Computed values

Rh growth on the Rh(111) surface by thermal ALD with Rh(EtCp)(COD)/CH3CH2I/H2 cycles, doses: 10 Pa for 2 s then 100 Pa for 10 s then 100 Pa for 10 s, with 5 s purges, cod: 1,5-cyclooctadiene
functional: a mean-field microkinetic model on optB88-vdW//rev-vdW-DF2 (worse than guessing on published processes)
remark: this model missed its lab check; the model has no sink for the precursor's carbon, so any that stays limits growth; no growth of Rh, with solid C favoured; that may be false, as this functional puts deposition too far uphill
net Rh growth per cycle at 100 °C: 0.00 atoms/nm²
net Rh growth per cycle at 200 °C: 0.00 atoms/nm²